First-principles data

[r²SCAN] Rb2HfF6 (No. 164): first-neighbor distance r(Hf–F) = 2.00 angstrom, first-neighbor distance r(Rb–F) = 2.89 angstrom
[r2SCAN+U+rVV10] HgVSbI6 (P312): first-neighbor distance r(V–I) = 2.87 angstrom, first-neighbor distance r(Sb–I) = 3.01 angstrom, first-neighbor distance r(Hg–I) = 3.22 angstrom
[r²SCAN] skutterudite Sn3Ir2Se3: first-neighbor distance r(Ir–Se) = 2.52 angstrom, first-neighbor distance r(Sn–Ir) = 2.56 angstrom
[r²SCAN] Ti2NbGe6 (No. 21): minimum Ge–Ge interatomic distance = 2.65 angstrom, first-neighbor distance r(Ti–Ge) = 2.67 angstrom, first-neighbor distance r(Nb–Ge) = 2.70 angstrom